Calculated properties

r²SCAN+rVV10 run on a shorted capacitor of polar (Pca21) Hf0.5Zr0.5O2 (001) between Ni(001) electrodes, 6 cation planes thick, ordered alloy, fcc Ni strained to fit the film, abrupt single-domain model, polarization counted from cubic fluorite, at the interface that the polarization points away from (remark: not checked against measurements) finished: areal number density of film Zr to electrode Ni contacts = 11.4 per nm², closest Zr(film)···Ni(electrode) contact = 2.88 Å, average Zr(film)–Ni(electrode) contact distance = 3.23 Å